DFT results

Formula, Space group, Method, Volume per atom [A^3/atom]
Ni3Os2Ir4, P4/mmm, r²SCAN, 13
YRu₂Si₂, I4/mmm, GGA-PBE, 17